Formula  Symmetry  Functional  Result
Ga2S3 (gallium(III) sulfide)  #109  r2SCAN+rVV10  average atomic basin volume of gallium from Bader analysis 12.5 Å3; average atomic basin volume of sulfur from Bader analysis 31.4 Å3
Ti9C2O4  #165  r²SCAN  450 nm reflectance 50 %; 550 nm reflectance 49 %; 633 nm reflectance 51 %; 650 nm reflectance 52 %
C5H6BiCl4N  #9  r2SCAN+rVV10  absolute value of eQV_zz/h at the bismuth nucleus 192 MHz; highest NQR transition frequency for Bi 31.6 MHz
MnSbF2  R-3m  r2SCAN+U+rVV10  bare Drude plasma energy 6.56 eV; lowest unscreened intraband plasma energy over electric-field directions 0.12 eV; lowest plasmon energy ħω_pl 6.15 eV; onset of interband transitions 1.92 eV; Q_LSP (−ε′/ε″) at 633 nm 0.25; solar absorptivity of the opaque material 39 %
LaPtAl  #57  r²SCAN  absolute value of eQV_zz/h at the aluminum nucleus 8.23 MHz; highest NQR transition frequency for Al 2.47 MHz
BaLaPuO6  #163  r2SCAN shifted to the HSE06 gap  long-wavelength refractive index 2.05; high-frequency dielectric constant 4.22; refractive index n (λ = 589 nm) 2.15; optical birefringence (λ → ∞) 0.163; optical birefringence at 589 nm 0.186; constringence 14
La3PdAg2In3  #189  r²SCAN  G 24.8 GPa; E 66.4 GPa; negative ratio of transverse to axial strain 0.34; crystal density 7.89 g/cm³; bulk modulus 67.8 GPa; universal anisotropy index (5G_V/GR + KV/KR − 6) 0.87
KFeAs2O7  #2  r2SCAN+U  mean net atomic charge of K from Bader analysis 0.89 e; mean net atomic charge of Fe from Bader analysis 2.05 e; mean net atomic charge of As from Bader analysis 2.83 e; mean net atomic charge of O from Bader analysis -1.23 e
Sr2CrF6  #136  r2SCAN+U  absolute difference between majority- and minority-spin VBM energies 4.97 eV; onset of opposite-spin states above the bottom of the conduction band 0.43 eV
BaLu2O4  Fd-3m  r²SCAN  band gap pressure coefficient 17.6 meV/GPa; calculated volumetric deformation potential of the energy gap -2.11 eV; calculated rate of change of the minimum vertical gap with the natural logarithm of volume -2.43 eV; bulk modulus 120 GPa
Pd2TiTe3  P21/m  r2SCAN+rVV10  Pd–Te nearest-neighbor distance 2.62 angstrom; Ti–Te nearest-neighbor distance 2.71 angstrom
PtAuBi  F-43m  r²SCAN  mean net atomic charge of Pt from Bader analysis -0.58 e; mean net atomic charge of Au from Bader analysis -0.26 e; mean net atomic charge of Bi from Bader analysis 0.84 e
KAuCl2  R-3m  r2SCAN+rVV10  hole eff. mass (ab plane) 2.0 m_e; hole effective mass along the c axis 1.7 m_e
CaHg2  #191  r²SCAN  G 20.3 GPa; E 53.1 GPa; negative ratio of transverse to axial strain 0.31; crystal density 9.69 g/cm³; bulk modulus 41.2 GPa; universal anisotropy index (5G_V/GR + KV/KR − 6) 0.99
LiCmTi2O6  #26  r²SCAN  valence-band separation Ev1 − Ev2 within the VBM spin channel 0.09 eV
Pb6(Te2O6)(TeO3)2Br4  #12  r2SCAN shifted to the HSE06 gap  direct absorption onset at α = 1 μm⁻¹ 3.67 eV; calculated absorption threshold measured from the band-gap energy 0.07 eV; direct absorption onset at α = 10 μm⁻¹ 4.33 eV; direct absorption coefficient at 589 nm 0.00 per μm; ideal solar conversion efficiency of a 0.5 micron thick PV cell without phonon-assisted absorption 0.6 %